First-principles data

Q: What does GGA-PBEsol give for GaSbS2 (P2/c)?
A: The DOS within ~0.4 eV of EF is 0.132 states/eV per atom and the highest Γ-point phonon frequency of the simulation cell is 341.9 cm^-1.

Q: What does HSE give for HfTiN2 (R-3m)?
A: The DOS within ~0.4 eV of EF is 0.316 states/eV per atom.

Task: estimate the GGA-PBEsol result for AlB2-type ZrB2 (P6/mmm).
Answer: DOS within ~0.4 eV of EF 0.103 states/eV per atom, Drude plasma energy ħω_p averaged over directions 4.424 eV, in-plane Drude plasma frequency 4.496 eV, Drude plasma frequency for light polarized along c 4.276 eV, direction-averaged ρλ 23.05 10⁻¹⁶ Ω m² and basal-plane ρλ 22.24 10⁻¹⁶ Ω m²

Task: estimate the r²SCAN result for Ta3Ga3B (#44).
Answer: DOS within ~0.4 eV of EF 0.336 states/eV per atom and highest Γ-point phonon frequency of the simulation cell 641.0 cm^-1

Task: estimate the GGA-PBEsol result for MgMoS4 (P2/c).
Answer: DOS within ~0.4 eV of EF 0.271 states/eV per atom

Q: What does optPBE-vdW give for TiNi2Pt2 (#12)?
A: The DOS within ~0.4 eV of EF is 1.268 states/eV per atom and the ΔH_mix relative to TiNi4 (I4/m) and TiPt4 (I4/m) is -65.82 meV per atom.

Task: estimate the GGA-PBEsol result for Sc4HfTiIn6 (#139) (remark: doubtful: two programs disagree under PBEsol).
Answer: DOS within ~0.4 eV of EF 0.766 states/eV per atom and highest spin moment of any atom 0.367 Bohr magnetons

Task: estimate the r²SCAN result for Ta3Ir6CuAu2 (#71).
Answer: DOS within ~0.4 eV of EF 0.552 states/eV per atom, highest Γ-point phonon frequency of the simulation cell 200.3 cm^-1 and ΔH_mix relative to TaIr2Cu (I4/mmm) and TaIr2Au (I4/mmm) 0.153 meV per atom

Q: What does GGA-PBEsol give for Sn2CAs4 (#41)?
A: The DOS within ~0.4 eV of EF is 0.261 states/eV per atom, the G_VRH is 7.53 GPa, the Young's modulus E in the Hill approximation is 20.30 GPa, the Poisson's ratio from the Hill-averaged bulk and shear moduli is 0.348, the vL (polycrystal) is 2.584 km/s and the transverse sound velocity vt of the polycrystalline aggregate is 1.247 km/s.

Task: estimate the GGA-PBEsol result for Sc4ZrTiIn6 (#139) (remark: doubtful: two programs disagree under PBEsol).
Answer: DOS within ~0.4 eV of EF 0.767 states/eV per atom

Q: What does r²SCAN give for Nb3C2 (P4/mbm)?
A: The DOS within ~0.4 eV of EF is 0.429 states/eV per atom.

Q: What does rev-vdW-DF2 give for HfZr3Se6Te2 (#156) (+0.75% (0001) biaxial strain)?
A: The DOS within ~0.4 eV of EF is 0.239 states/eV per atom.

Q: What does r²SCAN+D3(BJ)-ATM give for Sc3WZn2 (#123)?
A: The DOS within ~0.4 eV of EF is 1.022 states/eV per atom.

Q: What does GGA-PBEsol give for SnGe7Pb4 (P3m1) (remark: doubtful)?
A: The DOS within ~0.4 eV of EF is 0.279 states/eV per atom.

Task: estimate the GGA-PBEsol result for Ta4NiIr7 (#12) (+2% (001) biaxial strain).
Answer: DOS within ~0.4 eV of EF 0.603 states/eV per atom, E_strained − E_unstrained 17.76 meV per atom and direction-averaged in-plane stress σip (positive for tension) 9.309 GPa

Task: estimate the TM result for HfTa2Pt2S10 (C2/m) (+1.5% biaxial strain in the (100) plane).
Answer: DOS within ~0.4 eV of EF 0.317 states/eV per atom

Q: What does HSE give for Cu2AlS3 (#8)?
A: The DOS within ~0.4 eV of EF is 0.395 states/eV per atom.

Q: What does AM05 give for RhIn2 (#140)?
A: The DOS within ~0.4 eV of EF is 0.497 states/eV per atom.

Q: What does mBEEF give for rock-salt ScS (#225)?
A: The DOS within ~0.4 eV of EF is 0.540 states/eV per atom.

Q: What does HSE give for TiRhAg2Al8 (#89) (keeping the TiRhCu2Al8 lattice)?
A: The DOS within ~0.4 eV of EF is 0.363 states/eV per atom.

Task: estimate the HSE result for Cu4Ni2Sn3Sb3 (#155).
Answer: DOS within ~0.4 eV of EF 0.328 states/eV per atom, G_VRH 34.42 GPa, Young's modulus E in the Hill approximation 92.13 GPa, highest Γ-point phonon frequency of the simulation cell 239.8 cm^-1, ΔH_mix relative to Ni2SnSb (P-6m2) and Cu2SnSb (P-6m2) 6.650 meV per atom and Poisson's ratio from the Hill-averaged bulk and shear moduli 0.338

Q: What does GGA-PBEsol give for MgSc2In3 (#10)?
A: The DOS within ~0.4 eV of EF is 0.629 states/eV per atom.

Task: estimate the GGA-PBEsol result for MoW2H3 (#63).
Answer: DOS within ~0.4 eV of EF 0.401 states/eV per atom, G_VRH 169.7 GPa, Young's modulus E in the Hill approximation 429.2 GPa, highest Γ-point phonon frequency of the simulation cell 1072 cm^-1, ΔH_mix relative to WH (P63/mmc) and MoH (P63/mmc) -1.680 meV per atom and Poisson's ratio from the Hill-averaged bulk and shear moduli 0.264

Task: estimate the TM result for TaVGe (#129).
Answer: DOS within ~0.4 eV of EF 0.575 states/eV per atom